First-principles data

Formula  Symmetry  Case  Method  Remark  net spin moment [μ_B/atom]
Ba1 Mn2 Sb2  I4/mmm  -  HSE06  not the ground state; doubtful: it relaxed to a cell whose proportions differ from the given one's by over 8%  2.0
KOsF6  R-3m  -  HSE12  -  0.4
Ag2RuBr6  R-3  -  optB88-vdW  -  0.2
Mo3Ni  Pm-3n  on the lattice of Ta3Ni  PBEsol  -  0.0
As1 Er1 O1 Zn1  R-3m  -  HSE06  -  0.8
manganese telluride  Cmc21  +1.2% biaxial strain in the (100) plane  PBEsol  -  0.0
Fe1 Mn4  I4/m  at 8 GPa  PBEsol  -  0.0
As1 Fe4 Sb1  Imma  -  PBEsol  -  1.4